Crystal, Space group, System, Theory, Remark, Result
orthorhombic Sc3RuC4, "Immm, No. 71", -, "r²SCAN, for the best-conducting or the mean polarisation", above a zero of ε1 at 0.75 eV that is too damped to count, energy of the lowest plasmon for the best-conducting or the mean polarisation 10.84 eV
LT-ZrMo2O8, -, -, "Meep, on r²SCAN with the gap of HSE06", -, efficiency of a flat lens's zone at 532 nm 24.4 %
orthorhombic YMgGa3, "Cmcm, No. 63", -, r²SCAN, -, energy of formation -0.5 eV per atom
LiNiNbO4, P4122, -, r²SCAN+U, -, net moment 0.0 μB per atom
monoclinic PrAu9Zn3, "C2/m, No. 12", -, r²SCAN, -, density 14.94 g/cm³; energy above competing phases 3 meV/atom; states at Fermi level 0.33 per eV per atom
hexagonal InAl2N3 (21-30), "P63mc, No. 186", -, r²SCAN, -, surface energy 1.7 J/m²
La3ZnSi2, Pnma, -, r²SCAN+rVV10, -, density 5.69 g/cm³; energy above competing phases 21 meV/atom; cohesive energy 4.67 eV/atom; states at Fermi level 0.47 per eV per atom
cubic Cs2HgAsI6 (111), "Fm-3m, No. 225", -, r²SCAN+rVV10, -, surface energy 0.1 J/m²
monoclinic AgAlTeS, "Cc, No. 9", -, "r²SCANh, of the electrons alone, at long wavelengths", -, birefringence 0.095; refractive index 2.478
Cu2GeTe2S, Cc, "temperature: 300, grain: 20", Boltzmann equation in r²SCAN+rVV10, without scattering by electrons, mean lattice thermal conductivity at 300 K by the Boltzmann equation in r2SCAN 3.39 W/(m K); lattice thermal conductivity in its worst direction at 300 K by the Boltzmann equation in r2SCAN 2.52 W/(m K); ratio of the best direction's lattice thermal conductivity to the worst's at 300 K by the Boltzmann equation in r2SCAN 1.66; mean lattice thermal conductivity in r2SCAN with dispersion forces at 300 K in grains of 20 nm 1.2 W/(m K)
monoclinic SrGa2O4, "P21/m, No. 11", temperature: 300, HSE, -, lattice thermal conductivity along c at 300 K by the Boltzmann equation in HSE06 6.27 W/(m K)
rhombohedral MgSO3, "R-3, No. 148", -, r²SCAN, -, density 2.94 g/cm³; energy above competing phases 76 meV/atom; cohesive energy 4.66 eV/atom
orthorhombic SmFeAl4, "Pmma, No. 51", -, r²SCAN, -, energy of formation -0.4 eV per atom
monoclinic La5Au2, "C2/c, No. 15", -, r²SCAN, -, phonon-limited resistivity at 300 K along the best direction 236.15 μΩ cm
hexagonal Ho10Tl3Bi3, "P-62m, No. 189", -, r²SCAN+rVV10, 4f levels left out, calculated band gap 0.0 eV
Er3ScS6, P21/m, -, DD-RSH-CAM, 4f levels left out, calculated band gap 2.0 eV